Simulation summary

[spin-polarised G₀W₀@HSE06] FeV(BO3)2 (space group P2/c): E(lowest unoccupied d) − E_CBM (G₀W₀/HSE06) = 0.00 eV
[r2SCAN+rVV10] Nb2SiO7 (space group P2): formation energy from the elements = -2.95 eV atom⁻¹
[r²SCAN] FeInTeO6 (space group P-421m): calculated band gap = 1.74 eV
[HSE06] GeO (space group Pnma, #62): calculated band gap = 1.85 eV